r²SCAN predicts that NaLa(O2)2 (I-42d) has a total magnetic moment per atom of 0.00 μB per atom. r²SCAN gives Sr2YNbO6 (P21/c) a total magnetic moment per atom of 0.00 μB per atom. r²SCAN+U gives Ac2MnFeO6 (I4/m) a total magnetic moment per atom of 0.00 μB per atom. HSEsol gives Cs2MgBr4 (Pnma) a total magnetic moment per atom of 0.00 μB per atom.